First-principles data

When XeF2 adsorbed on a free monolayer of h-BN (coverage 0.74 per nm², intact) is calculated with r²SCAN+rVV10 (remark: at best metastable, as a reacted form is lower in r2SCAN+rVV10), the net Bader charge of the adsorbate is -0.01 e and the VL shift upon adsorption is 0.01 eV.

We ran rev-vdW-DF2 on CH$_{2}$CCHCCH$_{2}$ adsorbed on the (010) surface of ScSi with mixed Sc/Si termination (lattice parameters c < a < b) and found that its net Bader charge of the adsorbate is -3.48 e, its work-function difference between the surface with and without the adsorbate, one adsorbate per 1.16 nm² is 0.25 eV and its highest-frequency harmonic mode of the adsorbate is 2957 cm⁻¹.

When AlH(N(CH3)3) adsorbed on Al-terminated Al3Ti(110) is calculated with rev-vdW-DF2, the net Bader charge of the adsorbate is -0.23 e, the work-function difference between the surface with and without the adsorbate, one adsorbate per 1.4 nm² is -1.25 eV and the highest-frequency harmonic mode of the adsorbate is 3042 cm⁻¹.

We ran rev-vdW-DF2 on MoO$_{2}$I on O-precovered Mo(110) (6.2 O/nm²) (lateral cell area: 1.12 nm²) (remark: the layer rearranges into a higher form than its reference, and a lower one may exist) and found that its net Bader charge of the adsorbate is -1.50 e, its ΔΦ (after minus before adsorption) is -0.13 eV and its highest-frequency harmonic mode of the adsorbate is 674 cm⁻¹.

We ran rev-vdW-DF2 on CH3CHC(CH)CHCHCH adsorbed on Si-terminated CoSi2(111) and found that its net Bader charge of the adsorbate is -2.24 e, its work-function difference between the surface with and without the adsorbate, one adsorbate per 1.12 nm² is -0.56 eV and its highest-frequency harmonic mode of the adsorbate is 3039 cm⁻¹.

We ran rev-vdW-DF2 on CH$_{3}$C(C)CHC on O-precovered Ru(0001) (11.8 O/nm²) (lateral cell area: 1.02 nm²) and found that its net Bader charge of the adsorbate is -0.43 e, its ΔΦ (after minus before adsorption) is -1.01 eV and its highest-frequency harmonic mode of the adsorbate is 3076 cm⁻¹.

When AlCl3 adsorbed on Si(111), with one CH3 on each top Si atom (coverage 0.87 per nm², intact) is calculated with r²SCAN+rVV10, the net Bader charge of the adsorbate is -0.02 e and the VL shift upon adsorption is 0.98 eV.

When CH$_{3}$CH(CH$_{3}$)O adsorbed on the Si-terminated C54 TiSi$_{2}$(111) surface is calculated with rev-vdW-DF2, the net Bader charge of the adsorbate is -0.82 e, the work-function difference between the surface with and without the adsorbate, one adsorbate per 1.36 nm² is -0.54 eV and the highest-frequency harmonic mode of the adsorbate is 3020 cm⁻¹.

We ran r²SCAN+rVV10 on Ti(OiPr)4 adsorbed on amorphous HfO2 with 6.7 OH per nm² (coverage 0.42 per nm², intact) (remark: one small patch, and a learned potential made the glass) and found that its net Bader charge of the adsorbate is -0.02 e and its VL shift upon adsorption is -0.19 eV.

When trimethylsiloxy-functionalized α-cristobalite SiO$_{2}$(101) (2.4 OSiMe3 and 2.4 OH per nm²) with adsorbed WCl$_{5}$ (molecular adsorption, coverage 0.61 nm⁻²) is calculated with r²SCAN+rVV10 (remark: distant slab atoms move, so it may depend on the cell's size; one of several forms of this termination), the net Bader charge of the adsorbate is -0.07 e, the VL shift upon adsorption is 0.45 eV and the modulus of the adsorbate's Hirshfeld-projected spin magnetic moment is 0.97 Bohr magnetons.

When H adatom on the Rh(111) surface with an initial SiCl areal density of 7.0 nm⁻² (lateral cell area: 1.01 nm²) is calculated with rev-vdW-DF2, the net Bader charge of the adsorbate is -0.12 e, the ΔΦ (after minus before adsorption) is -0.08 eV and the highest-frequency harmonic mode of the adsorbate is 1216 cm⁻¹.

When O atom adsorbed on the Ir(211) surface is calculated with rev-vdW-DF2, the net Bader charge of the adsorbate is -0.75 e, the work-function difference between the surface with and without the adsorbate, one adsorbate per 1.09 nm² is 0.17 eV and the highest-frequency harmonic mode of the adsorbate is 551 cm⁻¹.

We ran rev-vdW-DF2 on Mo(CH$_{3}$C(CH$_{2}$)(CH$_{3}$)N)(ads) on Mo$_{5}$Si$_{3}$(110) with outermost Si layer and found that its net Bader charge of the adsorbate is -0.50 e, its work-function difference between the surface with and without the adsorbate, one adsorbate per 1.01 nm² is -0.54 eV and its highest-frequency harmonic mode of the adsorbate is 3012 cm⁻¹.

We ran rev-vdW-DF2 on MoNF$_{3}$ adsorbed on the Mo/N-terminated (001) surface of β-Mo$_{2}$N and found that its net Bader charge of the adsorbate is -1.55 e, its work-function difference between the surface with and without the adsorbate, one adsorbate per 1.08 nm² is 0.50 eV and its highest-frequency harmonic mode of the adsorbate is 832 cm⁻¹.

When the PF$_{3}$/CoSi(100) adsorption system (Co/Si-terminated, precovered with 15.4 Si atoms nm⁻²) (lateral cell area: 1.56 nm²) is calculated with rev-vdW-DF2 (remark: the layer is metastable), the net Bader charge of the adsorbate is -0.08 e, the ΔΦ (after minus before adsorption) is 0.30 eV and the highest-frequency harmonic mode of the adsorbate is 795 cm⁻¹.

We ran rev-vdW-DF2 on CH$_{3}$C(CH$_{3}$)N on Cu(111) and found that its net Bader charge of the adsorbate is -0.44 e, its work-function difference between the surface with and without the adsorbate, one adsorbate per 0.9 nm² is -1.02 eV and its highest-frequency harmonic mode of the adsorbate is 3023 cm⁻¹.